| Compound | Space group | System | Theory | Remark | Result |
|---|---|---|---|---|---|
| rhombohedral ordered K2Se0.5Te0.5 | R-3m, No. 166 | - | r2SCAN | - | one-third of the trace of the high-frequency dielectric tensor 3.168; mean long-wavelength refractive index 1.780; linear birefringence (e-ray index minus o-ray index) 0.000 |
| Ge5Sn3C6 | Cm | - | PET-MAD-S 1.6 (machine-learned potential) | - | formation energy 0.73 eV per atom |
| tetragonal CuInSn | P4/nmm, No. 129 | - | vdW-DF3-opt1 | doubtful: it includes the strain energy of another functional's geometry | formation energy -0.01 eV per atom |
| rhombohedral ordered EuGa0.5Al0.5 | R3m, No. 160 | - | r²SCAN+D3(BJ) | doubtful: it relaxed to a cell whose proportions differ from the given one's by over 8% | net magnetic moment μ 3.93 Bohr magnetons per atom |
| rhombohedral Pb4Se2SnTe3 | R3m, No. 160 | -4.5% isotropic strain within the (0001) plane | r2SCAN | without LO-TO splitting | ω_max(Γ) 150 cm^-1 |
| monoclinic Cs2H2SSe | Pm, No. 6 | - | optB88-vdW | doubtful: it relaxed to a cell whose proportions differ from the given one's by over 8% | direction-averaged hole mass m_h (harmonic mean) 0.894 m_e |
| La2NbAsO8 | I-4m2 | - | PBEsol | - | cell volume per atom 15.5 Å³ per atom |
| Ti2GaC | R3m | - | PBEsol | - | DOS near E_F (about ±0.2 eV) 0.322 states/eV per atom; mean Fermi velocity ⟨v_F⟩ 4.468 10⁵ m/s; shear modulus (VRH average) 111.3 GPa; isotropic Young's modulus in the Voigt–Reuss–Hill (VRH) scheme 267.3 GPa; elastic tensor component C11 319.1 GPa; elastic tensor component C12 76.03 GPa |